First-principles data

Compound & Space group & Functional & Result \\
\hline
TmAsS & Pnma, orthorhombic & r2SCAN & percent change in lattice parameter a per 1% change in volume 0.37; per cent change in b-axis length for a unit-cell volume change of 1 per cent 0.29; percentage change in lattice constant c for a volume change of 1% 0.33 \\
Mg4TeSe2S & P-4m2 & r2SCAN+rVV10 & percent change in lattice parameter a per 1% change in volume 0.28; percentage change in lattice constant c for a volume change of 1% 0.44 \\
NH4FePO4·H2O & Pc & r2SCAN+U+rVV10 & percent change in lattice parameter a per 1% change in volume 0.34; per cent change in b-axis length for a unit-cell volume change of 1 per cent 0.53; percentage change in lattice constant c for a volume change of 1% 0.13 \\
SrLaAgTe$_{3}$ & Cmcm, orthorhombic & r2SCAN+rVV10 & percent change in lattice parameter a per 1% change in volume 0.26; per cent change in b-axis length for a unit-cell volume change of 1 per cent 0.36; percentage change in lattice constant c for a volume change of 1% 0.38 \\
BiOS & I4/mmm, tetragonal & r2SCAN+rVV10 & percent change in lattice parameter a per 1% change in volume 0.25; percentage change in lattice constant c for a volume change of 1% 0.49 \\
arsenic(III) selenide (As$_{2}$Se$_{3}$) & R$\bar{3}$m, rhombohedral & r2SCAN+rVV10 & percent change in lattice parameter a per 1% change in volume 0.13; percentage change in lattice constant c for a volume change of 1% 0.74 \\
ScCu$_{2}$ & I4/mmm, tetragonal & r2SCAN & percent change in lattice parameter a per 1% change in volume 0.36; percentage change in lattice constant c for a volume change of 1% 0.27 \\
beryllium sulphide (BeS) & P6$_{3}$mc, hexagonal & r2SCAN & percent change in lattice parameter a per 1% change in volume 0.34; percentage change in lattice constant c for a volume change of 1% 0.33 \\
ErPdTl & P$\bar{6}$2m, hexagonal & r2SCAN & percent change in lattice parameter a per 1% change in volume 0.22; percentage change in lattice constant c for a volume change of 1% 0.55 \\
Y$_{5}$Ir$_{3}$ & P4/ncc, tetragonal & r2SCAN & percent change in lattice parameter a per 1% change in volume 0.29; percentage change in lattice constant c for a volume change of 1% 0.43 \\
La$_{2}$ZrS$_{5}$ & Pnma, orthorhombic & r2SCAN & percent change in lattice parameter a per 1% change in volume 0.54; per cent change in b-axis length for a unit-cell volume change of 1 per cent 0.05; percentage change in lattice constant c for a volume change of 1% 0.40 \\
Zn$_{2}$FeCr$_{3}$O$_{8}$ & R$\bar{3}$m, rhombohedral & r2SCAN+U & percent change in lattice parameter a per 1% change in volume 0.34; percentage change in lattice constant c for a volume change of 1% 0.32 \\
SrNbO$_{3}$ & Pnma, orthorhombic & r2SCAN & percent change in lattice parameter a per 1% change in volume 0.36; per cent change in b-axis length for a unit-cell volume change of 1 per cent 0.30; percentage change in lattice constant c for a volume change of 1% 0.34 \\
NaTm(SO$_{4}$)$_{2}$ & P2$_{1}$/m, monoclinic & r2SCAN & percent change in lattice parameter a per 1% change in volume 0.27; per cent change in b-axis length for a unit-cell volume change of 1 per cent 0.07; percentage change in lattice constant c for a volume change of 1% 0.68 \\
chromium mononitride (CrN) & Cmcm, orthorhombic & r2SCAN & percent change in lattice parameter a per 1% change in volume 0.40; per cent change in b-axis length for a unit-cell volume change of 1 per cent 0.38; percentage change in lattice constant c for a volume change of 1% 0.22 \\
BaMnGe & P4/nmm, tetragonal & r2SCAN & percent change in lattice parameter a per 1% change in volume 0.16; percentage change in lattice constant c for a volume change of 1% 0.67 \\